DFT results

r²SCAN+rVV10 gives a gain peak (mostly the symmetric C-H stretch of CH3 bonded to Si) in the infrared difference spectrum (after less before, reacting groups only, field normal to the surface, 20 cm-1 line width) of the step SiH3CH3(g) → SiH3* + CH3* (at the two atoms of one dimer (bare Si and bare Ge)) on otherwise H-covered Si(001)-2×1 (2.4 nm² cell) (remark: the product may have lower forms) a harmonic wavenumber of 3012 cm-1.
r²SCAN+rVV10 predicts that the band of the umbrella of CH3 bonded to Si (3 modes per cell) at the reacting site after the step O-H* + SiMe3(NMe2) → O-SiMe3* + HNMe2 on TiN(111) terminated by a full O layer in the next N positions, with H bound to one O in three (0.9 nm² surface cell) (remark: not checked against measurements; an idealized termination; the product may have lower forms) has an infrared intensity per cell for polarization perpendicular to the surface of 24 km/mol.
GGA-PBEsol predicts that a lone Ni adatom at a step of Rh(100) whose edge runs along a close-packed row (remark: the same calculation in r2SCAN+rVV10 missed its lab check on metal adatoms) has a step-foot adsorption energy, E_ads = E(slab+atom) − E(slab) − E(atom) of -5.332 eV.
HISS gives an As-vacancy defect near the Al₂O₃–In₀.₅Ga₀.₅As(001) (cation-terminated) interface (d = 2.0 Å into In₀.₅Ga₀.₅As, measured from interface 1 (Al₂O₃ on the upper, cation-terminated (001) face of In₀.₅Ga₀.₅As)) (remark: one site in one model; shallow levels aren't counted; includes a wider rearrangement of the stack) an energetically favoured charge state with EF at the top of the In₀.₅Ga₀.₅As valence band of 1 e and a stable charge state at the CBM of In₀.₅Ga₀.₅As of -1 e.
B3LYP-D4/C-PCM gives the third transition state in the aqueous cleavage of the Si-N bond of Si(NH2)2(OH)-NHSiH3 (a cluster model of silicon nitride) by water (2 further explicit waters, in pure water, associative path; at this point: H transfer) an interatomic distance r(Si-N) for the bond to the departing group of 2.022 Å and an imaginary frequency magnitude of 428 cm-1.
HISS gives O-vacancy defect near the interface between GeO₂ and Ge(111) (within a-GeO₂, 1.4 Å beyond interface 1, first shell of 2 Ge) (remark: one site in one model; not converged with the cell's size; the same calculation in HSE06 missed its lab check) a U_eff = E(q+1) + E(q−1) − 2E(q) at q = +1 of -1.38 eV.
RPBE on r²SCAN geometries gives vacancy-assisted rhenium migration in niobium disilicide (space group #180) (replacing niobium, with a niobium-site vacancy as its partner) (remark: the same calculation in r2SCAN missed its lab check) a Q at fixed vacancy concentration of 4.67 eV.
RPBE on r²SCAN+rVV10 geometries gives single Re atom on freestanding monolayer 1H-MoSe₂ with an O_Se substitutional defect in the upper face (remark: the same calculation in r2SCAN+rVV10 missed its lab check) a binding energy at the most stable site, relative to the free atom (positive = bound) of 2.46 eV, a ΔETS for atom permeation, referenced to the gas-phase atom of -0.76 eV, a most favourable site energy, adatom on the perfect sheet taken as zero of -1.89 eV and a transition-state energy for passing through the sheet, relative to an adatom on the pristine sheet of -0.19 eV.
PBE0-D3(BJ)/SMD//B3LYP-D4 gives the Si-Si bond oxidation of SiF₃-Si(SiH₃)(GeH₃)₂ (SiGe cluster model) by HO₂⁻ in aqueous solution (1 M etchant, +3 explicit H2O, multi-step oxidation) (remark: this method missed its lab check) a Gibbs free energy of association of the separated reactants into the reactant complex at 25 °C of 23.9 kJ/mol, a Gibbs free energy of the intermediate (adduct) relative to the separated reactants at 25 °C of -51.3 kJ/mol, a ΔG(TS2) vs. separated reactants (Si–O formation, Si–Si and O–O scission, H transfer, 25 °C) of -28.0 kJ/mol and a ΔG of the product complex vs. separated reactants (25 °C) of -545.1 kJ/mol.
B3LYP-D4/C-PCM predicts that aqueous silicon–hydrogen bond oxidation in the Si(GeH₃)(SiH₃)₂–H cluster model of SiGe with H₂O₂ as the oxidant (1 M etchant, +3 explicit H2O, multi-step oxidation) (remark: this method missed its lab check) has a G(top) − G(bottom) at 25 °C for the two points that set the ωB97M-V barrier of 136.5 kJ/mol.
r²SCAN+rVV10//rev-vdW-DF2 gives the reaction Ni(CH2CHCH2)Cp(g) + AlI3(g) → NiAl(s) + CpH(g) + 1/2 CH2CHCHCH2(g) + 1/2 C2H2(g) + 3/2 I2(g) (remark: this method missed its lab check, putting depositions too far uphill) an electronic reaction energy ΔEr of 2.63 eV, a reaction Gibbs energy at 200 °C with all gaseous species at partial pressures of 1 bar of 1.58 eV, a reaction Gibbs energy at 300 °C with all gaseous species at partial pressures of 1 bar of 1.38 eV and a reaction Gibbs energy at 400 °C with all gaseous species at partial pressures of 1 bar of 1.18 eV.
DD-RSH-CAM gives gadolinium at the aluminum position (GdAl) in GaAl₇N₈ (space group #8) (ordered alloy, Wyckoff position 2a, coordinated by 4 N at an average distance of 1.90 Å) a max. stable charge state q of 1 e and a lowest charge state that is stable of 0.00 e.
PBEsol on HSE06 geometries predicts that the vacancy-sulfur pair (VGa–SO) in β-gallium oxide (charge 0, spin 1/2, on the Ga site with 4 O at a mean 1.84 Å and the O site with 3 Ga at a mean 1.87 Å, about C1 symmetry, nucleus: S with 1 O at 1.60 Å and 1 Ga at 2.30 Å, part of the defect and with the most spin) (remark: a lower, rearranged state exists; the sign means little, as η is near 1) has a ³³S NQCC of -34.3 MHz.
ωB97M-V/SMD//B3LYP-D4 gives INT2 of the aqueous acid hydrolysis of the Si–O bond in the Si(OSiH₃)(OH)₂–OSiH₃ cluster (SiO₂ model) with H₃O⁺ (6 further explicit waters, etchant at 1 mol/L, associative path; at this point: adduct) a Wiberg bond order (WBO) of the silicon–oxygen bond to the leaving group of 0.41, an IAO atomic charge at the Si centre of 1.88 e and an IAO charge on the leaving O of -0.84 e.
r²SCAN predicts that vacancy-assisted germanium migration in hafnium nitride (space group #225) (substitutional on the Hf site, paired with a Hf vacancy, chemical potentials limited by the elemental phases or spontaneous vacancy formation, competing compounds neglected) (remark: this method missed its lab check; diffusion in real samples may be far faster) has a Hf-rich activation energy for diffusion via equilibrium vacancies of 3.87 eV and a N-rich activation energy for diffusion via equilibrium vacancies of 2.98 eV.
GGA-PBEsol predicts that gadolinium-doped Hf₀.₅Zr₀.₅O₂, antipolar orthorhombic phase (Pbca), 12.5% of cation sites doped, 3.12% of oxygen sites vacant as compensation (film constrained in plane to the (001) net of the polar phase, biaxially strained by +2%, own lowest-energy orientation, alloy modeled by one Hf₁₄Zr₁₄Gd₄O₆₂ SQS) (remark: not checked against measurements) has a pseudocubic short-axis length of 5.000 Å, a length of the middle pseudocubic axis of 5.182 Å and a length of the longest pseudocubic cell edge of 5.362 Å.
DD-r²SCAN gives the vacancy-hafnium pair (VO–HfIn) in bixbyite indium oxide (space group #206) (In sublattice position coordinated by 6 O atoms, mean separation 2.19 Å, total spin magnetization 1 μB (charge state +2), 0 μB (charge state +1)) (remark: the pair isn't bound at some charges; the host also self-traps holes; from an extrapolated curve; such barriers missed their lab check, and real ones can be far lower) a ΔEb for h⁺ capture (Marcus), initial charge state +1 of 1.69 eV.
HSE predicts that the oxygen-yttrium pair (Oᵢ–Y_Al) in alpha-alumina (charge +2, spin 1, about C1 symmetry, nucleus: O with 3 Al at 1.88 to 2.00 Å and 1 O at 2.16 Å, with the most spin) has a ¹⁷O HFC principal value Aii (lowest in magnitude) of 28.7 MHz, a ¹⁷O A-tensor eigenvalue of intermediate magnitude of 28.8 MHz, a ¹⁷O A-tensor eigenvalue of largest magnitude of -135 MHz and a core spin-polarisation contribution to A_iso(¹⁷O) of 46.2 MHz.
RPBE//rev-vdW-DF2 gives the reaction Ir(EtCp)(cod)(g) + AlH3(N(CH3)3)(g) → IrAl(s) + cyclo[C(CHCH3)CHCHCHCH](g) + N(CH3)3(g) + 4 C2H4(g) (cod: 1,5-cyclooctadiene) (remark: this method missed its lab check, putting depositions too far uphill) an electronic reaction energy ΔEr of -0.99 eV, a reaction Gibbs energy at 200 °C with all gaseous species at partial pressures of 1 bar of -4.52 eV, a reaction Gibbs energy at 300 °C with all gaseous species at partial pressures of 1 bar of -5.22 eV and a reaction Gibbs energy at 400 °C with all gaseous species at partial pressures of 1 bar of -5.92 eV.
RPBE on r²SCAN geometries predicts that tin at the carbon position (SnC) in tantalum hemicarbide (space group #164) (chemical-potential range limited by precipitation of the pure elements or by vacancies forming spontaneously, without other compounds as competing phases) (remark: not checked against measurements) has a dissolution energy of Sn from bulk Sn (Ta-rich) of 7.25 eV and a dissolution energy of Sn from bulk Sn (C-rich) of 9.23 eV.
rev-vdW-DF2//r²SCAN+rVV10 predicts that the reaction N(g) → N(surface) on clean Ru(10-10) surface after uptake of 2.2 N atoms/nm² (0.92 nm² supercell) (remark: r2SCAN+rVV10 missed its lab check; r2SCAN+rVV10's magnetism here may be an artefact) has a mean energy of reaction for building up this coverage from zero of -5.93 eV.
TASK on r²SCAN geometries gives β-Ga2O3 (C2/m) with V on 1.67% of the Ga sites (6.3×10²⁰ cm⁻³) (periodic array of neutral dopants, site beside 6 O, at the undoped r2SCAN lattice, no spin-orbit coupling) (remark: not checked against measurements) a change in VBM energy due to doping, with the host atom cores as reference of -0.006 eV, a valence-band-edge spectral weight after doping of 100 %, a proportion of the VBM wavefunction residing on V of 0.0 %, a valence band edge spin splitting (minority minus majority) of -0.003 eV, a shift of the conduction band minimum on doping, referenced to the host atomic cores of 0.045 eV and a remaining spectral weight at the bottom of the conduction band of 99 %.
ωB97X-D3(BJ) gives the protolytic elimination of HF from RhHF₅ + H₂ to form RhH₂F₄ in the gas phase (remark: a species has a lower, rearranged form; a species is a high-lying quartet, not what would really form) a 298 K reaction entropy at 1 bar of 30.9 J/(mol K) and a ΔZPE_rxn of -3.4 kJ/mol.
RPBE ΔSCF on r²SCAN+rVV10 geometries gives a surface Co atom (bonded to 9 Co, and to Cl of the adsorbate; 0.1 Å above the adsorbate-free surface's top heavy atom; one of 6 alike) beside intact adsorbed TiCl4 on bare Co(0001) surface (1.19 nm⁻² coverage) (remark: its lab check passed, but had no case like this; about the mean of a spin-split line) a XPS chemical shift of Co 2p3/2 from the substrate component of -0.24 eV.